Calculations on a free-standing ZrO2 slab (parent phase: polar orthorhombic Pca21, orientation: (010), cation layers: 6) (polar axis c, 2×1 cell, bare, doped with 1 Al for Zr and 1 interstitial H per 54 Å² cell, dopants in the middle layers) with r²SCAN+rVV10 (remark: not checked against measurements) yield a dissolution energy of aluminium from α-alumina and H2O, with monoclinic ZrO2 as by-product of 0.274 eV per Al and a vacuum-level step change abs(ΔE_vac(doped) − ΔE_vac(undoped)) of 0.10 eV. Calculations on a freestanding (110)-oriented rutile GeO2 (P42/mnm) film 6 cation layers thick (2x1 cell, bare film, Al-doped at 2 Ge sites with 1 O vacancy, cell area 36 Å², dopants in the 2nd cation layer) with one-shot HSE06 on r²SCAN+rVV10 orbitals and geometries (remark: not checked against measurements) yield a solution energy (taking up corundum and giving off rutile GeO2) of 0.515 eV per Al. With one-shot HSE06 on r²SCAN+rVV10 orbitals and geometries, we obtain for a free-standing (101) film of 6 cation layers cut from anatase (I41/amd) TiO2 (2×1 cell, bare, doped with 2 Al for Ti and 1 O vacancy per 39 Å² cell, dopants in the second cation layer) (remark: not checked against measurements) a solution energy (taking up corundum and giving off rutile TiO2) of 0.765 eV per Al.